DFT results

LaScAu4Zn2 [R-3m, #166] was studied in r²SCAN, where its modulus of the scandium nuclear quadrupole coupling e²Qq/h equals 0.347 MHz, its highest ν_NQR(Sc) equals 0.074 MHz, its electric field gradient (EFG) Vzz at zinc nuclei equals 4.09 ×10²¹ V/m², its Zn-site field-gradient asymmetry parameter equals 0.00, its modulus of the zinc nuclear quadrupole coupling e²Qq/h equals 12.1 MHz and its highest ν_NQR(Zn) equals 3.62 MHz.
Within r²SCAN+rVV10, CaLa2HfAs4 [P2/m, #10] is found to have a modulus of the hafnium nuclear quadrupole coupling e²Qq/h of 743 MHz and a highest ν_NQR(Hf) of 159 MHz.
MgMnSc4S8 [R3m, #160] was studied in r²SCAN, where its modulus of the manganese nuclear quadrupole coupling e²Qq/h equals 0.535 MHz and its highest ν_NQR(Mn) equals 0.161 MHz.
CsSc2Br6 [C2/m, #12] was studied in r²SCAN+rVV10, where its modulus of the scandium nuclear quadrupole coupling e²Qq/h equals 11.4 MHz and its highest ν_NQR(Sc) equals 2.42 MHz.
Within r²SCAN+rVV10, C24H16Cl2CuN2O4 [P-1, #2] is found to have a modulus of the copper nuclear quadrupole coupling e²Qq/h of 24.9 MHz, a highest ν_NQR(Cu) of 12.5 MHz, an electric field gradient (EFG) Vzz at chlorine nuclei of 34.1 ×10²¹ V/m², a Cl-site field-gradient asymmetry parameter of 0.12, a modulus of the chlorine nuclear quadrupole coupling e²Qq/h of 67.3 MHz and a highest ν_NQR(Cl) of 33.7 MHz.
Within r²SCAN, Cu2Al2TeSe3 [C2, #5] is found to have a modulus of the aluminum nuclear quadrupole coupling e²Qq/h of 0.561 MHz, a highest ν_NQR(Al) of 0.151 MHz, an electric field gradient (EFG) Vzz at tellurium nuclei of -18.4 ×10²¹ V/m² and a Te-site field-gradient asymmetry parameter of 0.82.
BiCoO(PO4) [P21/c, #14] was studied in r²SCAN+U, where its modulus of the cobalt nuclear quadrupole coupling e²Qq/h equals 96.4 MHz, its highest ν_NQR(Co) equals 20.3 MHz, its electric field gradient (EFG) Vzz at phosphorus nuclei equals -0.60 ×10²¹ V/m² and its P-site field-gradient asymmetry parameter equals 0.44.
LaNb2Ni9 [R-3m, #166] was studied in r²SCAN, where its modulus of the niobium nuclear quadrupole coupling e²Qq/h equals 39.6 MHz and its highest ν_NQR(Nb) equals 6.60 MHz.
LiTl3Th2Te6 [C2/m, #12] was studied in r²SCAN+rVV10, where its modulus of the thorium nuclear quadrupole coupling e²Qq/h equals 90.0 MHz and its highest ν_NQR(Th) equals 26.8 MHz.
LuHfF7 [P21, #4] was studied in r²SCAN, where its modulus of the hafnium nuclear quadrupole coupling e²Qq/h equals 438 MHz and its highest ν_NQR(Hf) equals 85.1 MHz.
Within r²SCAN+rVV10, Rb2LiBaBr5 [Cmc21, #36] is found to have a modulus of the barium nuclear quadrupole coupling e²Qq/h of 35.4 MHz and a highest ν_NQR(Ba) of 20.1 MHz.
NaBi3O4Cl2 [Amm2, #38] was studied in r²SCAN, where its modulus of the oxygen nuclear quadrupole coupling e²Qq/h equals 4.32 MHz and its highest ν_NQR(O) equals 1.29 MHz.